DFT results

PET-OMAD-S (machine-learned potential) predicts that AlBi2O6Sc in R3, rhombohedral (+0.75% equibiaxial strain in (0001)) has a mean atomic volume of 12 A^3/atom.